Simulation summary

- BuSH adsorbed on Ru(0001), with a full layer of H in fcc hollows, molecular adsorbate, areal density 0.99 nm⁻²: vdW-DF2 (remark: not checked against measurements) adsorption energy (negative if bound) -0.50 eV
- gas-phase reaction Al(acac)3 + NH3 → Al(NH2)(acac)2 + Hacac, acac: acetylacetonato: r2SCAN-D4//PBE0-D3(BJ) (remark: not checked against measurements) reaction enthalpy change, ΔH_rxn (298 K) 134.3 kJ/mol
- alpha-Al2O3 in R-3c, interstitial O next to interstitial O, charge +2, spin 1, about C1 symmetry, nucleus: O with 4 Al at 1.84 to 2.03 Å, 5.64 Å from the atom with the most spin: HSE06 p-orbital spin population in the atom's PAW sphere 0.058 electrons
- rutile GeO2 in P42/mnm, F on O's site next to a vacancy of O, charge +1, atom: O with 3 Ge at 1.78 to 1.88 Å, 3.9 Å from the defect: PBEsol ΔSCF on r2SCAN geometries (remark: such values missed their lab check) O 1s BE shift vs. pristine crystal 0.76 eV
- the transition state of the gas-phase protolysis MoO2Br2 + H2O2 → MoO2(OOH)Br + HBr, singlet path: ωB97X-D3(BJ) imaginary frequency magnitude 688 cm⁻¹, net Hirshfeld charge on the first reactant moiety -0.07 e
- Cu2O(100) with 5.6 bridging OH per nm² (a model of copper's native oxide), reaction O-H* + Ru(chd)(CO)3 → O-Ru(CO)3(chd·H)* (Ru(chd)(CO)3 = tricarbonyl(1,3-cyclohexadiene)ruthenium), 1.43 nm² cell: r2SCAN+rVV10 (remark: not checked against measurements) final-state energy with products adsorbed, relative to reactants at infinite separation -0.32 eV
- NbN (niobium mononitride) in No. 187, Al diffusion via vacancies, Nb-site substitutional–vacancy pair, vacancy also on the Nb site: PBEsol on r2SCAN geometries (remark: not checked against measurements; activation energies built on it missed their lab check) in-plane migration barrier, (001) plane 2.82 eV, upper limit on the migration energy for diffusion in all three dimensions 3.51 eV, highest transition-state energy among the impurity hops, referenced to the ground-state impurity–vacancy complex 1.00 eV
- am-In2O3, O atom (bonded to 4 In; 3.37 Å from the defect) at an O vacancy holding one H (charge +1; as H on metal; the missing O was bonded to 3 In; nearest metals In at 1.9 Å, In at 2.0 Å, In at 2.9 Å, In at 3.6 Å and In at 3.7 Å): r²SCAN (remark: such values missed their lab check; a learned potential made the glass) ¹⁷O quadrupolar coupling constant C_Q -3.29 MHz, electric-field-gradient (EFG) asymmetry η 0.67
- tungsten at the coincidence-lattice interface of molybdenum (110) with the nitrogen-terminated (0001) face of WC-type TaN, areal solute density 1/1.05 nm⁻², commensurate 15:14 surface cells, θ = 0.4°, ε(TaN) = 1.4%, -0.7%: RPBE (remark: not checked against measurements; an idealized interface, with no sites tried inside the TaN) segregation energy at the most stable site, relative to a substitutional site in bulk Mo (negative = favorable segregation) -0.01 eV
- surface reaction SiH3OCH(CH2N(CH3)2)(CH3)(ads) → dmap(ads) + SiH3(ads) on δ-Ni2Si(100) (Ni termination, b < a < c), dmap: 1-dimethylamino-2-propoxide: RPBE//rev-vdW-DF2 (remark: not checked against measurements) ΔE_rxn (species adsorbed separately) 0.16 eV
- gaseous SiHClBr2, name: dibromochlorosilane: r2SCAN-D4//ωB97X-D3(BJ) adiabatic ionisation potential (AIP) 10.20 eV
- Cu substituting for Al at the metastable form of the coincidence interface of RuAl(110) with O-terminated α-quartz SiO2(0001), solute replacing the most compressed Al atom, one per 1.26 nm², 10:6 surface-cell coincidence, 0° rotation, strain on SiO2 1.1% and -1%: r²SCAN (remark: not checked against measurements; an idealized interface, with no sites tried inside the SiO2; the partner has distorted; the clean interface may be only metastable; may not be fully relaxed; the host has moments that may be an artifact; the interface was relaxed in a higher electronic state) impurity segregation energy with respect to a substitutional lattice site in bulk RuAl (negative if bound) 0.05 eV